TiGeO4 in P21, 2:2 superlattice by GLLB-SC (remark: doubtful) => harmonic mean of the directional hole effective masses 3.618 m0
AlLaTeSe in Pm, 1:1 superlattice by DFT-PBEsol => harmonic mean of the directional hole effective masses 0.190 m0, G_H 32.63 GPa, VRH-averaged elastic modulus E 82.07 GPa, ω_max(Γ) of the simulation cell 279.2 cm-1, Poisson's ratio ν_H in the Hill approximation 0.258, longitudinal acoustic velocity (polycrystalline average) 4.139 km/s
PdNiTl2Cs2Se4 in Pmm2, 1:1 superlattice by r2SCAN-L (remark: doubtful) => harmonic mean of the directional hole effective masses 1.074 m0
Pb2MgCaP4 in I-4, 1:1 superlattice by DFT-r2SCAN => harmonic mean of the directional hole effective masses 0.335 m0
PbSnO2 in Pm, 3:3 superlattice by rev-vdW-DF2 => harmonic mean of the directional hole effective masses 1.798 m0
LuLaO3 in P2/m, 1:1 superlattice by TPSS => harmonic mean of the directional hole effective masses 1.755 m0
CuPN2 in I-42d by DFT-PBEsol => harmonic mean of the directional hole effective masses 1.742 m0
Y4C2SeS in R3m, 1:1 superlattice by DFT-r2SCAN (remark: doubtful) => harmonic mean of the directional hole effective masses 0.666 m0